Calculated properties

B2SeS in P3m1, #156 | rev-vdW-DF2 | ΔEf -0.3 eV/atom
SnYSbO6 in Pna21, #33 | DFT (r2SCAN) | average volume per atom 12 Å³ per atom
CdCaSi in P63/mmc, #194 | DFT-PBEsol | magnetic moment per atom 0.0 μB per atom
(NH4)2Zn2P6O18·8H2O in P-1, #2 | r2SCAN+rVV10 | position of the hole polaron level relative to the valence band edge 3.66 eV | self-trapping energy for holes 1.34 eV
Mo3KSe3 (21-30) in P63/m, #176 | DFT-PBE (remark: perhaps lowered by a distortion) | surface energy per unit area 0.2 J/m^2
CN|Si6|H at −3% strain with 4.5×10¹² electrons per cm² | Our DFT code (LDA, rigid bands) | energy-gap Stark shift -62 meV | gate bias voltage -3.54 V | capacitive effective thickness 2.00 nm
CsAuI4O12 in P-1, #2 | DFT (r2SCAN) | D_calc 5.38 g/cc | signed distance to the hull of all other phases (positive above) 40 meV/atom | cohesive energy of the solid 2.82 eV/atom
Al2WTi2C4 in P-6m2, #187 | DFT (r2SCAN) | average volume per atom 11 Å³ per atom
SrNi12B6 in R-3m, (12-32) surface, no spin | DFT (r2SCAN) | electron work function 4.2 eV
CdPd2Sr2 (011) in Immm, #71 | DFT (r2SCAN) | electron work function 3.1 eV
KBaFe2O6 in R-3m | r2SCAN+U | magnetic moment per atom 0.4 μB per atom
Ba3PbAlF5 in R-3m | DFT (r2SCAN) | ΔEf -3.2 eV/atom
La2Pt2H in Amm2, (013) surface | r2SCAN+rVV10 | surface energy per unit area 1.1 J/m^2
nitrogen-doped MgTe containing 17 mol% ZnTe, with a dopant concentration of 10^15.8 cm⁻³, after growth in 10^0 bar of hydrogen at 700 °C and anion share 0.7 followed by annealing at 600 °C | VASP (PBEsol) | log10 of the hole concentration in cm⁻³ 15.73 | supersaturation expressed as a chemical potential difference -0.170 eV
TlAlMo2O8 (thallium aluminum molybdate) in P-3m1, #164 | DFT (r2SCAN) | magnetic moment per atom 0.0 μB per atom
NiSi2–Si junction (type A, Co layer first, doping density N = 3 × 10²⁰ cm⁻³) | Our DFT code (r2SCAN) | energy depth of EF within the slab's own electronic bands 0.00 eV | log10 of ρc for the n-type contact -9.21 Ω cm² | log10 of the p-type specific contact resistivity -8.48 Ω cm²